Relaxed structures from a DFT study of the ligand transfer F* + Al(C2H5)3 → C2H5* + AlF(C2H5)2, which hands C2H5 to a top Sc atom (originally bonded to 5 F) on ScF3(100) at its fivefold site

They can include metastable forms and reference structures, such as a clean host or a free molecule. Learned potentials proposed many of the starting structures, and made any amorphous part.

A slab (AlC6F90H15Sc30), relaxed in r2SCAN+rVV10 with the first 35 atoms held:
142
Lattice="12.7155 0 0 0 12.7155 0 0 0 30" pbc="T T F"
F 8.837 1.39 6.002
F 1.21 3.934 6.002
F 6.298 6.477 6
F 11.379 9.02 6.001
F 3.749 11.561 6.002
Sc 8.912 1.263 7.825
Sc 1.282 3.806 7.824
Sc 6.368 6.349 7.822
Sc 11.455 8.892 7.823
Sc 3.825 11.435 7.824
F 10.866 0.598 7.906
F 0.639 1.844 7.917
F 3.237 3.141 7.907
F 5.725 4.387 7.915
F 8.323 5.684 7.906
F 10.812 6.931 7.918
F 0.694 8.227 7.902
F 3.183 9.474 7.919
F 5.78 10.771 7.904
F 8.268 12.017 7.918
F 4.487 0.663 8.087
F 6.963 1.904 8.101
F 9.573 3.205 8.089
F 12.049 4.447 8.099
F 1.943 5.748 8.091
F 4.419 6.989 8.096
F 7.029 8.292 8.088
F 9.506 9.533 8.1
F 12.117 10.835 8.087
F 1.877 12.076 8.102
Sc 0.005 0.001 8.293
Sc 5.091 2.544 8.293
Sc 10.177 5.087 8.293
Sc 2.548 7.63 8.292
Sc 7.634 10.173 8.293
F 9.001 1.207 10.017
F 1.287 3.706 10.017
F 6.378 6.266 9.967
F 11.531 8.804 9.957
F 3.919 11.315 9.97
F 12.606 0.194 10.197
F 5.049 2.659 10.207
F 10.155 5.133 10.205
F 2.479 7.767 10.211
F 7.523 10.266 10.207
Sc 6.354 6.351 11.922
Sc 11.449 8.9 11.908
F 12.044 10.828 11.94
Sc 3.825 11.437 11.92
F 1.901 12.054 11.882
F 4.446 0.637 12.018
Sc 8.913 1.262 11.998
F 6.992 1.89 12.023
Sc 1.283 3.81 11.998
F 1.868 5.747 12.008
F 8.264 5.744 12.043
F 4.434 6.968 12.041
F 6.96 8.276 12.05
F 9.52 9.49 11.99
F 3.199 3.189 12.134
F 10.873 6.987 12.063
F 8.31 12.053 12.107
F 9.53 3.189 12.163
F 5.746 4.446 12.196
F 12.065 4.409 12.159
F 0.644 8.321 12.22
F 3.213 9.533 12.203
F 5.724 10.832 12.249
Sc 0.016 12.706 12.211
F 10.838 0.656 12.276
F 0.676 1.885 12.265
Sc 5.098 2.536 12.277
Sc 10.169 5.1 12.251
Sc 2.54 7.627 12.277
Sc 7.635 10.168 12.27
F 8.755 1.217 14.043
F 1.399 3.923 14.043
F 6.373 6.424 14.001
F 11.349 9.004 13.989
F 3.654 11.596 13.99
F 5.112 2.444 14.238
F 10.011 5.414 14.168
F 2.602 7.523 14.237
F 7.73 10.127 14.228
F 0.21 12.334 14.152
F 9.488 3.243 15.749
F 10.857 0.598 15.801
F 0.645 1.847 15.793
F 12.068 4.53 15.76
Sc 6.352 6.379 15.921
Sc 11.434 8.911 15.906
Sc 3.812 11.451 15.897
Sc 8.94 1.316 16.009
Sc 1.227 3.801 16.009
F 5.73 4.5 16.132
F 0.593 8.287 16.076
F 3.201 9.576 16.123
F 5.684 10.838 16.082
Sc 0.024 12.68 16.133
F 3.116 3.158 16.206
Sc 10.158 5.116 16.23
F 6.974 8.247 16.197
F 8.322 12.137 16.229
F 4.43 0.578 16.284
F 7.059 1.915 16.297
F 1.869 5.668 16.329
F 8.2 5.778 16.338
F 4.498 6.978 16.306
F 10.814 7.081 16.316
F 9.597 9.552 16.28
F 12.085 10.757 16.348
Sc 5.086 2.548 16.385
Sc 2.532 7.615 16.373
Sc 7.637 10.205 16.367
F 1.949 12.047 16.37
H 10.123 2.318 17.605
H 12.433 3.455 17.595
F 10.36 4.721 18.027
F 12.567 0.302 18.086
H 9.846 0.58 18.12
H 1.281 2.648 18.121
F 5.067 2.617 18.216
F 2.429 7.775 18.197
F 7.54 10.208 18.197
C 9.997 1.623 18.447
C 0.35 3.149 18.438
H 7.885 2.085 18.962
H 1.224 5.127 18.954
Al 11.902 1.641 19.156
C 8.891 2.099 19.394
C 0.615 4.325 19.384
H 9.088 3.123 19.714
H 12.387 4.772 19.698
H 8.862 1.473 20.287
H 1.133 3.981 20.28
H 1.321 12.649 20.655
C 12.229 1.116 21.011
H 1.65 1.613 21.043
H 11.596 0.26 21.277
C 0.989 0.773 21.273
H 11.912 1.921 21.687
H 1.176 0.496 22.315

A slab (AlC6F90H15Sc30), relaxed in r2SCAN+rVV10 with the first 35 atoms held:
142
Lattice="12.7155 0 0 0 12.7155 0 0 0 30" pbc="T T F"
F 8.837 1.39 6.002
F 1.21 3.934 6.002
F 6.298 6.477 6
F 11.379 9.02 6.001
F 3.749 11.561 6.002
Sc 8.912 1.263 7.825
Sc 1.282 3.806 7.824
Sc 6.368 6.349 7.822
Sc 11.455 8.892 7.823
Sc 3.825 11.435 7.824
F 10.866 0.598 7.906
F 0.639 1.844 7.917
F 3.237 3.141 7.907
F 5.725 4.387 7.915
F 8.323 5.684 7.906
F 10.812 6.931 7.918
F 0.694 8.227 7.902
F 3.183 9.474 7.919
F 5.78 10.771 7.904
F 8.268 12.017 7.918
F 4.487 0.663 8.087
F 6.963 1.904 8.101
F 9.573 3.205 8.089
F 12.049 4.447 8.099
F 1.943 5.748 8.091
F 4.419 6.989 8.096
F 7.029 8.292 8.088
F 9.506 9.533 8.1
F 12.117 10.835 8.087
F 1.877 12.076 8.102
Sc 0.005 0.001 8.293
Sc 5.091 2.544 8.293
Sc 10.177 5.087 8.293
Sc 2.548 7.63 8.292
Sc 7.634 10.173 8.293
F 8.928 1.163 10.014
F 1.299 3.714 9.97
F 6.435 6.245 9.96
F 11.543 8.782 9.972
F 3.914 11.366 10.007
F 12.672 0.119 10.208
F 5.061 2.612 10.206
F 10.108 5.222 10.21
F 2.447 7.738 10.207
F 7.519 10.364 10.196
Sc 1.271 3.808 11.925
Sc 6.363 6.355 11.911
F 6.961 8.281 11.922
Sc 11.454 8.895 11.923
F 9.529 9.514 11.907
Sc 8.912 1.265 11.997
F 9.505 3.203 12.014
F 12.067 4.425 12.038
F 1.877 5.733 12.031
F 4.437 6.953 11.993
F 12.076 10.81 12.024
Sc 3.823 11.435 11.979
F 1.906 12.061 12.002
F 4.443 0.642 12.134
F 10.83 0.643 12.149
F 6.977 1.869 12.13
F 3.18 3.201 12.067
F 5.775 4.447 12.108
F 3.22 9.514 12.133
F 0.662 1.904 12.204
F 8.273 5.771 12.216
F 10.841 6.993 12.186
F 0.638 8.288 12.242
Sc 7.64 10.161 12.211
Sc 5.084 2.553 12.258
Sc 10.172 5.085 12.274
Sc 2.548 7.623 12.269
F 5.741 10.825 12.273
F 8.298 12.054 12.251
Sc 0.012 12.709 12.277
F 8.991 1.375 14.03
F 1.295 3.901 14.003
F 6.276 6.481 13.993
F 11.299 9.038 13.999
F 3.66 11.434 14.037
F 4.943 2.776 14.191
F 10.252 5.025 14.231
F 2.635 7.555 14.225
F 7.779 9.79 14.154
F 0.063 12.603 14.236
F 8.286 12.016 15.739
F 7.01 2.016 15.829
F 4.463 0.66 15.863
Sc 1.282 3.833 15.924
Sc 6.36 6.377 15.91
Sc 11.447 8.915 15.91
F 5.751 10.797 15.875
Sc 8.872 1.263 16.012
Sc 3.838 11.478 15.98
F 10.77 0.616 16.145
F 0.656 1.957 16.123
F 8.232 5.749 16.079
F 0.601 8.286 16.082
Sc 7.652 10.157 16.139
F 9.553 3.134 16.24
F 1.913 5.693 16.232
F 10.833 7.046 16.165
F 3.228 9.586 16.171
Sc 5.096 2.57 16.276
F 3.129 3.219 16.336
F 5.729 4.544 16.313
F 12.149 4.452 16.303
F 4.519 7.014 16.279
F 9.576 9.517 16.347
F 12.074 10.752 16.297
F 1.978 12.093 16.315
Sc 0.002 0.009 16.381
Sc 10.177 5.078 16.366
Sc 2.554 7.653 16.364
F 7 8.225 16.35
H 7.395 0.688 17.61
H 4.661 12.483 17.945
H 9.106 0.113 17.992
F 5.277 2.175 18.073
F 7.471 10.494 18.077
F 12.665 0.109 18.211
F 10.049 5.17 18.193
F 2.476 7.718 18.194
H 4.642 10.674 18.167
C 8.181 0.582 18.369
H 8.852 2.699 18.624
C 4.48 11.653 18.646
H 3.429 11.702 18.952
C 8.419 1.859 19.179
H 9.975 10.063 19.23
Al 7.412 11.744 19.436
H 7.475 2.213 19.595
H 10.544 11.671 19.664
C 5.461 11.824 19.822
H 9.097 1.656 20.01
C 10.08 10.765 20.065
H 5.23 0.064 20.306
H 5.228 11.058 20.57
C 8.72 11.052 20.726
H 10.803 10.325 20.758
H 8.336 10.133 21.186
H 8.864 11.746 21.562

A slab (AlC6F90H15Sc30), relaxed in r2SCAN+rVV10 with the first 35 atoms held:
142
Lattice="12.7155 0 0 0 12.7155 0 0 0 30" pbc="T T F"
F 8.837 1.39 6.002
F 1.21 3.934 6.002
F 6.298 6.477 6
F 11.379 9.02 6.001
F 3.749 11.561 6.002
Sc 8.912 1.263 7.825
Sc 1.282 3.806 7.824
Sc 6.368 6.349 7.822
Sc 11.455 8.892 7.823
Sc 3.825 11.435 7.824
F 10.866 0.598 7.906
F 0.639 1.844 7.917
F 3.237 3.141 7.907
F 5.725 4.387 7.915
F 8.323 5.684 7.906
F 10.812 6.931 7.918
F 0.694 8.227 7.902
F 3.183 9.474 7.919
F 5.78 10.771 7.904
F 8.268 12.017 7.918
F 4.487 0.663 8.087
F 6.963 1.904 8.101
F 9.573 3.205 8.089
F 12.049 4.447 8.099
F 1.943 5.748 8.091
F 4.419 6.989 8.096
F 7.029 8.292 8.088
F 9.506 9.533 8.1
F 12.117 10.835 8.087
F 1.877 12.076 8.102
Sc 0.005 0.001 8.293
Sc 5.091 2.544 8.293
Sc 10.177 5.087 8.293
Sc 2.548 7.63 8.292
Sc 7.634 10.173 8.293
F 8.965 1.134 10.014
F 1.337 3.685 9.968
F 6.419 6.205 9.969
F 11.475 8.794 9.999
F 3.883 11.316 9.965
F 12.626 0.162 10.202
F 5.02 2.697 10.207
F 10.1 5.23 10.207
F 2.506 7.783 10.204
F 7.614 10.35 10.201
Sc 1.278 3.81 11.92
Sc 6.369 6.347 11.919
F 6.986 8.269 11.882
Sc 3.811 11.44 11.916
F 1.897 12.052 11.931
F 4.421 0.647 11.993
Sc 8.903 1.26 11.994
F 6.97 1.87 11.999
F 9.523 3.184 11.987
F 12.073 4.428 11.991
F 1.903 5.733 11.962
F 4.451 6.969 12.005
Sc 11.453 8.889 11.972
F 12.051 10.82 11.987
F 9.518 9.503 12.116
F 5.723 10.835 12.12
F 0.664 1.906 12.217
F 3.182 3.199 12.187
F 5.753 4.449 12.237
F 8.269 5.735 12.213
F 10.831 6.981 12.215
F 0.653 8.276 12.159
F 3.212 9.534 12.225
Sc 7.618 10.158 12.222
F 10.817 0.644 12.257
Sc 5.09 2.536 12.268
Sc 10.178 5.07 12.27
Sc 2.553 7.621 12.264
F 8.292 12.05 12.277
Sc 0.006 12.707 12.25
F 8.795 1.455 14.028
F 1.231 4.009 13.983
F 6.326 6.583 13.989
F 11.504 9.002 14.029
F 3.784 11.587 13.999
F 5.091 2.431 14.221
F 10.237 4.939 14.224
F 2.601 7.485 14.219
F 7.361 9.907 14.172
F 0.242 12.511 14.18
F 10.827 0.622 15.733
F 8.193 12.042 15.786
Sc 1.282 3.831 15.893
Sc 6.361 6.372 15.897
F 9.5 9.545 15.857
Sc 3.794 11.461 15.916
Sc 8.92 1.236 16.001
F 0.705 1.935 15.987
Sc 11.427 8.9 15.982
F 5.739 4.504 16.087
F 8.223 5.725 16.103
F 10.811 7.007 16.051
F 0.602 8.268 16.103
F 3.21 9.572 16.052
F 7.033 1.884 16.212
F 3.146 3.195 16.154
Sc 7.602 10.159 16.164
Sc 12.709 0.014 16.266
F 4.447 0.58 16.283
F 9.559 3.105 16.303
F 12.145 4.41 16.308
F 1.913 5.672 16.307
F 4.513 6.988 16.273
F 5.663 10.801 16.307
F 12.044 10.777 16.275
Sc 5.105 2.544 16.36
Sc 10.179 5.062 16.36
Sc 2.541 7.633 16.356
F 6.994 8.218 16.398
F 1.96 12.04 16.372
H 9.833 0.112 17.676
H 10.149 8.755 17.875
H 8.059 0.47 18.032
F 12.439 0.318 18.063
F 8.016 10.353 18.091
F 5.1 2.642 18.19
F 10.106 5.258 18.184
F 2.502 7.811 18.18
H 11.919 8.686 18.313
C 9.076 0.352 18.438
C 10.897 8.934 18.666
H 11.463 11.018 18.743
H 9.536 2.497 18.833
C 9.504 1.523 19.33
C 10.795 10.336 19.275
H 10.673 8.137 19.378
Al 9.023 11.255 19.363
H 10.502 1.339 19.732
H 8.818 1.619 20.173
H 11.208 10.29 20.289
H 7.275 9.067 20.723
H 6.967 11.59 20.85
C 7.952 11.131 21
C 7.781 9.68 21.475
H 8.747 9.206 21.67
H 8.419 11.722 21.799
H 7.195 9.6 22.395

A slab (C2F89H5Sc30), relaxed in r2SCAN+rVV10 with the first 35 atoms held:
126
Lattice="12.7155 0 0 0 12.7155 0 0 0 30" pbc="T T F"
F 8.837 1.39 6.002
F 1.21 3.934 6.002
F 6.298 6.477 6
F 11.379 9.02 6.001
F 3.749 11.561 6.002
Sc 8.912 1.263 7.825
Sc 1.282 3.806 7.824
Sc 6.368 6.349 7.822
Sc 11.455 8.892 7.823
Sc 3.825 11.435 7.824
F 10.866 0.598 7.906
F 0.639 1.844 7.917
F 3.237 3.141 7.907
F 5.725 4.387 7.915
F 8.323 5.684 7.906
F 10.812 6.931 7.918
F 0.694 8.227 7.902
F 3.183 9.474 7.919
F 5.78 10.771 7.904
F 8.268 12.017 7.918
F 4.487 0.663 8.087
F 6.963 1.904 8.101
F 9.573 3.205 8.089
F 12.049 4.447 8.099
F 1.943 5.748 8.091
F 4.419 6.989 8.096
F 7.029 8.292 8.088
F 9.506 9.533 8.1
F 12.117 10.835 8.087
F 1.877 12.076 8.102
Sc 0.005 0.001 8.293
Sc 5.091 2.544 8.293
Sc 10.177 5.087 8.293
Sc 2.548 7.63 8.292
Sc 7.634 10.173 8.293
F 9.006 1.141 9.983
F 1.388 3.68 9.972
F 6.431 6.203 9.971
F 11.535 8.809 9.971
F 3.878 11.331 9.973
F 12.62 0.12 10.216
F 4.956 2.704 10.21
F 10.068 5.212 10.2
F 2.482 7.764 10.207
F 7.566 10.338 10.2
F 6.98 1.909 11.835
Sc 8.891 1.265 11.943
Sc 1.297 3.803 11.923
F 12.096 4.445 11.915
Sc 6.384 6.346 11.923
F 7.019 8.258 11.906
Sc 11.463 8.893 11.926
Sc 3.817 11.438 11.926
F 4.454 0.641 12.015
F 9.567 3.174 12.032
F 1.943 5.714 11.993
F 4.469 6.99 11.995
F 9.548 9.541 11.996
F 1.898 12.074 12.012
F 10.826 6.995 12.123
F 12.092 10.81 12.051
F 0.654 1.905 12.184
F 5.734 4.454 12.235
F 8.277 5.703 12.223
F 0.65 8.257 12.205
F 3.192 9.536 12.203
Sc 7.636 10.155 12.249
F 5.719 10.802 12.191
F 8.271 12.071 12.229
Sc 12.711 0.001 12.289
F 10.79 0.637 12.274
Sc 5.115 2.532 12.27
F 3.193 3.167 12.298
Sc 10.203 5.077 12.251
Sc 2.566 7.617 12.269
F 8.603 1.481 13.97
F 1.109 3.971 13.972
F 6.335 6.559 13.991
F 11.386 8.957 13.996
F 3.75 11.574 13.987
F 5.414 2.35 14.221
F 10.354 5.087 14.197
F 2.637 7.477 14.223
F 7.629 9.878 14.184
F 0.046 12.651 14.251
F 3.238 3.166 15.715
F 8.336 12.042 15.708
Sc 8.867 1.264 15.893
Sc 1.346 3.79 15.87
Sc 6.426 6.376 15.9
Sc 11.48 8.884 15.914
Sc 3.816 11.439 15.898
F 9.519 3.159 15.998
F 5.921 4.438 16.076
F 8.312 5.793 16.084
F 0.65 8.259 16.089
F 3.259 9.541 16.085
F 5.699 10.825 16.097
F 4.455 0.588 16.242
F 10.751 0.657 16.242
F 0.747 1.923 16.188
F 10.914 7.011 16.24
F 9.602 9.459 16.238
Sc 5.134 2.541 16.324
F 12.196 4.385 16.266
Sc 10.242 5.051 16.33
F 1.974 5.618 16.317
F 4.545 6.895 16.282
Sc 7.667 10.188 16.289
F 12.077 10.743 16.271
F 1.959 12.018 16.274
Sc 2.594 7.596 16.366
F 6.99 8.22 16.39
Sc 12.711 12.713 16.406
C 7.248 1.563 17.453
H 7.769 0.622 17.741
H 6.246 1.205 17.737
F 4.556 2.888 18.033
F 7.707 10.625 18.073
F 0.007 0.044 18.231
H 7.216 3.62 18.223
F 10.107 4.978 18.158
F 2.534 7.764 18.185
C 7.681 2.658 18.445
H 8.759 2.835 18.426
H 7.415 2.401 19.472

A slab (AlC6F90H15Sc30), relaxed in r2SCAN+rVV10 with the first 35 atoms held:
142
Lattice="12.7155 0 0 0 12.7155 0 0 0 30" pbc="T T F"
F 8.837 1.39 6.002
F 1.21 3.934 6.002
F 6.298 6.477 6
F 11.379 9.02 6.001
F 3.749 11.561 6.002
Sc 8.912 1.263 7.825
Sc 1.282 3.806 7.824
Sc 6.368 6.349 7.822
Sc 11.455 8.892 7.823
Sc 3.825 11.435 7.824
F 10.866 0.598 7.906
F 0.639 1.844 7.917
F 3.237 3.141 7.907
F 5.725 4.387 7.915
F 8.323 5.684 7.906
F 10.812 6.931 7.918
F 0.694 8.227 7.902
F 3.183 9.474 7.919
F 5.78 10.771 7.904
F 8.268 12.017 7.918
F 4.487 0.663 8.087
F 6.963 1.904 8.101
F 9.573 3.205 8.089
F 12.049 4.447 8.099
F 1.943 5.748 8.091
F 4.419 6.989 8.096
F 7.029 8.292 8.088
F 9.506 9.533 8.1
F 12.117 10.835 8.087
F 1.877 12.076 8.102
Sc 0.005 0.001 8.293
Sc 5.091 2.544 8.293
Sc 10.177 5.087 8.293
Sc 2.548 7.63 8.292
Sc 7.634 10.173 8.293
F 9 1.204 10.015
F 1.287 3.706 10.018
F 6.376 6.264 9.966
F 11.53 8.803 9.958
F 3.918 11.316 9.971
F 12.605 0.193 10.197
F 5.047 2.659 10.207
F 10.157 5.135 10.205
F 2.48 7.765 10.211
F 7.524 10.269 10.207
Sc 6.354 6.35 11.922
Sc 11.448 8.899 11.908
F 12.046 10.826 11.94
Sc 3.824 11.436 11.921
F 1.9 12.055 11.883
F 4.447 0.635 12.019
Sc 8.912 1.261 11.996
F 6.992 1.891 12.019
Sc 1.283 3.808 11.998
F 1.87 5.744 12.009
F 8.263 5.74 12.041
F 4.434 6.969 12.044
F 6.961 8.274 12.044
F 9.52 9.492 11.991
F 3.198 3.185 12.135
F 10.87 6.987 12.066
F 8.307 12.053 12.11
F 9.531 3.187 12.16
F 5.743 4.446 12.195
F 12.065 4.41 12.16
F 0.643 8.318 12.218
F 3.21 9.533 12.203
F 5.722 10.829 12.249
Sc 0.015 12.705 12.212
F 10.836 0.652 12.275
F 0.672 1.884 12.266
Sc 5.097 2.535 12.276
Sc 10.169 5.099 12.25
Sc 2.539 7.625 12.278
Sc 7.633 10.167 12.27
F 8.752 1.22 14.039
F 1.398 3.92 14.044
F 6.379 6.429 14
F 11.35 9.003 13.99
F 3.652 11.593 13.991
F 5.113 2.443 14.236
F 10.01 5.409 14.168
F 2.597 7.523 14.237
F 7.727 10.12 14.227
F 0.207 12.335 14.154
F 9.49 3.24 15.749
F 10.854 0.599 15.802
F 0.644 1.844 15.793
F 12.069 4.53 15.763
Sc 6.351 6.378 15.92
Sc 11.431 8.909 15.907
Sc 3.809 11.451 15.899
Sc 8.937 1.314 16.005
Sc 1.227 3.799 16.009
F 5.728 4.5 16.126
F 0.589 8.285 16.082
F 3.196 9.576 16.125
F 5.68 10.836 16.081
Sc 0.02 12.679 16.136
F 3.116 3.156 16.206
Sc 10.157 5.114 16.23
F 6.974 8.245 16.203
F 8.319 12.134 16.218
F 4.429 0.578 16.281
F 7.058 1.915 16.298
F 1.869 5.666 16.328
F 8.198 5.775 16.337
F 4.496 6.978 16.301
F 10.811 7.079 16.315
F 9.595 9.55 16.281
F 12.081 10.755 16.344
Sc 5.086 2.549 16.38
Sc 2.53 7.613 16.374
Sc 7.634 10.203 16.366
F 1.946 12.048 16.374
H 10.099 2.317 17.608
H 12.426 3.426 17.585
F 10.357 4.72 18.028
F 12.547 0.293 18.089
H 9.821 0.576 18.117
H 1.263 2.613 18.124
F 5.082 2.632 18.211
F 2.432 7.766 18.198
F 7.538 10.216 18.196
C 9.974 1.618 18.446
C 0.339 3.129 18.435
H 1.248 5.097 18.93
H 7.861 2.062 18.975
Al 11.876 1.634 19.16
C 8.87 2.092 19.398
C 0.616 4.315 19.364
H 9.06 3.121 19.705
H 12.394 4.789 19.656
H 8.856 1.475 20.298
H 1.114 3.976 20.274
H 1.26 12.615 20.667
C 12.185 1.108 21.017
H 1.609 1.574 21.064
H 11.538 0.264 21.283
C 0.938 0.741 21.286
H 11.881 1.92 21.69
H 1.117 0.457 22.327

A slab (AlC6F90H15Sc30), relaxed in r2SCAN+rVV10 with the first 35 atoms held:
142
Lattice="12.7155 0 0 0 12.7155 0 0 0 30" pbc="T T F"
F 8.837 1.39 6.002
F 1.21 3.934 6.002
F 6.298 6.477 6
F 11.379 9.02 6.001
F 3.749 11.561 6.002
Sc 8.912 1.263 7.825
Sc 1.282 3.806 7.824
Sc 6.368 6.349 7.822
Sc 11.455 8.892 7.823
Sc 3.825 11.435 7.824
F 10.866 0.598 7.906
F 0.639 1.844 7.917
F 3.237 3.141 7.907
F 5.725 4.387 7.915
F 8.323 5.684 7.906
F 10.812 6.931 7.918
F 0.694 8.227 7.902
F 3.183 9.474 7.919
F 5.78 10.771 7.904
F 8.268 12.017 7.918
F 4.487 0.663 8.087
F 6.963 1.904 8.101
F 9.573 3.205 8.089
F 12.049 4.447 8.099
F 1.943 5.748 8.091
F 4.419 6.989 8.096
F 7.029 8.292 8.088
F 9.506 9.533 8.1
F 12.117 10.835 8.087
F 1.877 12.076 8.102
Sc 0.005 0.001 8.293
Sc 5.091 2.544 8.293
Sc 10.177 5.087 8.293
Sc 2.548 7.63 8.292
Sc 7.634 10.173 8.293
F 8.974 1.145 10.016
F 1.355 3.74 9.969
F 6.41 6.212 9.969
F 11.496 8.842 10
F 3.901 11.321 9.966
F 12.59 0.084 10.203
F 5.014 2.694 10.207
F 10.091 5.189 10.205
F 2.499 7.745 10.211
F 7.59 10.35 10.2
Sc 1.282 3.814 11.924
Sc 6.368 6.35 11.92
F 6.98 8.274 11.886
Sc 3.813 11.444 11.916
F 1.894 12.036 11.915
F 4.419 0.651 12.005
Sc 8.906 1.26 11.997
F 6.974 1.874 11.988
F 9.533 3.183 12.028
F 12.079 4.436 12.012
F 4.447 6.967 12.03
Sc 11.452 8.89 11.973
F 0.665 1.907 12.07
F 1.898 5.734 12.056
F 10.83 6.978 12.116
F 9.521 9.515 12.085
F 12.06 10.817 12.14
F 3.188 3.208 12.197
F 5.754 4.453 12.233
F 8.268 5.739 12.201
F 0.656 8.293 12.163
F 3.223 9.534 12.203
Sc 7.62 10.16 12.224
F 5.724 10.84 12.163
Sc 0.014 0.004 12.251
F 10.822 0.643 12.267
Sc 5.095 2.54 12.268
Sc 10.179 5.077 12.269
Sc 2.552 7.631 12.278
F 8.292 12.051 12.261
F 8.783 1.426 14.029
F 1.192 3.845 14.002
F 6.342 6.58 13.991
F 11.415 8.829 14.031
F 3.747 11.575 13.998
F 0.358 0.071 14.173
F 5.123 2.438 14.222
F 10.24 5.04 14.226
F 2.575 7.549 14.239
F 7.439 9.885 14.18
F 10.865 0.708 15.743
F 12.106 10.819 15.83
F 8.195 12.048 15.761
Sc 1.281 3.826 15.922
Sc 6.36 6.387 15.902
Sc 3.792 11.473 15.915
Sc 8.935 1.247 16.005
Sc 11.436 8.935 15.981
F 9.518 9.575 16.001
F 3.158 3.203 16.122
F 5.75 4.515 16.098
F 8.225 5.763 16.133
F 3.2 9.589 16.111
Sc 0.005 0.02 16.248
F 7.046 1.888 16.239
F 9.537 3.142 16.221
F 10.805 7.05 16.176
F 0.595 8.301 16.207
Sc 7.601 10.176 16.179
F 4.459 0.588 16.266
F 0.694 1.967 16.322
F 12.141 4.443 16.269
F 1.908 5.677 16.275
F 4.505 6.997 16.251
F 5.662 10.81 16.262
Sc 5.117 2.553 16.356
Sc 10.178 5.089 16.365
Sc 2.538 7.643 16.38
F 6.98 8.238 16.399
F 1.971 12.073 16.38
H 9.799 12.623 17.592
H 11.511 10.183 17.933
H 8.102 0.489 18.017
F 12.308 12.515 18.036
F 7.887 10.398 18.128
F 5.074 2.642 18.187
F 10.112 5.146 18.198
F 2.547 7.742 18.209
H 10.445 8.714 18.16
C 9.129 0.297 18.37
H 9.903 2.381 18.601
C 11.142 9.421 18.638
H 12.009 8.843 18.977
C 9.733 1.458 19.166
Al 8.828 11.307 19.439
H 10.697 1.16 19.581
C 10.419 10.159 19.777
H 9.077 1.722 19.998
H 11.163 10.787 20.283
H 10.124 9.413 20.524
H 6.68 12.094 20.533
H 6.64 9.549 20.828
C 7.55 11.54 20.911
C 7.083 10.229 21.561
H 7.979 12.193 21.681
H 7.915 9.694 22.024
H 6.333 10.388 22.341
